Crystal  Space group  Case  Method  Result
Ni3CoSn3  Cm  -  DFT-LDA  density of states within about 0.2 eV of the Fermi energy 0.860 states/eV per atom; near-EF spin polarization -28.39 %; max. atomic spin moment ms 0.914 μ_B
Pt7Cr  I4/mmm, no. 139  +3% strain applied along the [001] axis  SevenNet-l3i5 (machine-learned potential)  strain energy 5.985 meV per atom; uniaxial stress (+ tensile, − compressive) 4.251 GPa
In4Sc  P2_1/m, no. 11  -  HSEsol  theoretical electronic band gap 0.00 eV
BeNa2GeP2  P3m1, no. 156  -  HSE06 hybrid DFT  heat of formation -0.41 eV/atom
AgCuC8As6  Cm, no. 8  -  rev-vdW-DF2  atomic volume 15.3 A^3/atom
Bi2LaO4I  P4/mmm, no. 123  -  MACE-MPA-0 (machine-learned potential)  heat of formation -2.07 eV/atom
NbSi  P63/mmc  -  r2SCAN meta-GGA  atomic volume 16.1 A^3/atom
AlAuAg2Sc4  R-3m, no. 166  -  r2SCAN meta-GGA  elastic stiffness constant C33 172.4 GPa; elastic stiffness constant C44 34.23 GPa; polycrystalline Poisson's ratio ν (Hill average) 0.327; longitudinal sound velocity vl (polycrystalline) 4.670 km/s; polycrystalline shear wave velocity 2.369 km/s; Debye temperature from elastic constants 292.7 K